Compound, Space group, Theory, Result
Li2AuAgCd4, R3m, DFT-LDA, D(E) averaged from about 0.2 eV below to about 0.2 eV above E_F 0.293 states/eV per atom
MnAl, Pm-3m, PBEsol+U, atomic volume 12.4 Å³/atom